DFT results

the gas-phase dissociation Rh(acac)(C4H6) → Rh(C4H6) + acac (acac: acetylacetonato, ligand: butadiene) was studied in r2SCAN-D4//ωB97X-D3(BJ) (remark: not checked against measurements), where its bond dissociation energy at 0 K equals 4.55 eV.